Calculated properties

With WC, we obtain for the (110) surface of Sr2PtH6 (Cmce) (7.7 Å film) (remark: doubtful: it includes the strain energy of another functional's geometry) a surface energy σ of 0.66 J m⁻².